Simulation summary

Crystal, Space group, Functional, Computed E_g (1L) [eV]
Ti3SeBr7, P3, r²SCAN+U+rVV10, 1.55
In2SeS, P3m1, HSE, 1.50